DFT results

RS-DDH gives Ag2CuF4 in Cmce ((001) plane strained biaxially by +0.5%) (remark: doubtful: the step to a band edge, which was taken from another method's bands, may not hold here) a calculated bandgap energy of 3.44 eV.
PBEsol gives BaCrS2 in P4/nmm (+3% biaxial (001) strain at constant perpendicular cell length) an E(ε) − E(0) of 19.31 meV per atom and a half-trace of the in-plane stress tensor (compression negative) of 4.287 GPa.
HSE06 gives Co5Hf in Cmmm a net spin moment of 1.21 μ_B/atom.
v2-sregTM predicts that CdCoF5 in Immm (sheared by +3.6% between the [010] and [001] axes) has a net spin moment of 0.57 μ_B/atom.
PET-OMat-S (machine-learned potential) predicts that Co5Ni3 in Cmmm has a Voigt–Reuss–Hill shear modulus of 94.80 GPa, a Young's modulus E in the Hill approximation of 242.6 GPa, a polycrystalline Poisson's ratio ν (Hill average) of 0.279, a polycrystalline longitudinal sound velocity of 5.853 km s⁻¹, a polycrystalline transverse sound velocity of 3.239 km s⁻¹ and a Debye temperature Θ_D from the average sound velocity of 485.9 K.
PBEsol gives hcp Gd in P63/mmc a crystallographic density D_x of 8.328 g/cm^3, a nearest-neighbor distance averaged over all atoms of 3.516 Å, a length of lattice vector a of 3.564 Å, a unit cell dimension c of 5.702 Å and an avg. NN distance at the Gd site (12 neighbors) of 3.540 Å. Measurements on Gd (P63/mmc) find a density of 7.95 g/cm³ (298 K) and a = 3.636, c = 5.782 Å (α, hcp, 298 K).
MACE-MPA-0 (machine-learned potential) predicts that CdHg2SSe2 in Imm2 has a lowest zone-center optical phonon frequency (negative if imaginary) of 24.84 cm⁻¹.
PBEsol predicts that B4CoCr6Fe in Amm2 ((001) plane strained biaxially by +0.8%) has a DOS near E_F (about ±0.4 eV) of 0.768 states/eV per atom, an E(ε) − E(0) of 2.112 meV per atom and a half-trace of the in-plane stress tensor (compression negative) of 4.887 GPa.
HSE12s+SOC predicts that Ca10N4S3Se in P1 has a calculated smallest direct gap of 2.353 eV.
SevenNet-l3i5 (machine-learned potential) gives CuF6Zr in P21/c a polycrystalline transverse sound velocity of 1.901 km s⁻¹ and a Debye temperature Θ_D from the average sound velocity of 255.1 K.
r2SCAN predicts that Al7CoMoRu2 in Cm has a volume per atom of 14.0 A^3/atom.
PET-OMat-S (machine-learned potential) predicts that GaO4V in C2/m has a volume per atom of 11.9 A^3/atom.
r²SCAN+D3(BJ) predicts that CS2 in Pnma (P = 0.5 GPa) has a lowest zone-center optical phonon frequency (negative if imaginary) of 25.96 cm⁻¹.
r2SCAN predicts that MoMnIrGe in F-43m (remark: doubtful) has a polycrystalline transverse sound velocity of 2.809 km s⁻¹ and a Debye temperature Θ_D from the average sound velocity of 387.3 K.
r2SCAN predicts that SnTi2 in P63/mmc (under uniaxial strain of +3% in the [11-20] direction) has an average transverse strain of -0.702 %.
TM gives ordered In0.875Al0.125Sb in Amm2 (under uniaxial strain of -1% in the [010] direction) a calculated smallest direct gap of 0.163 eV.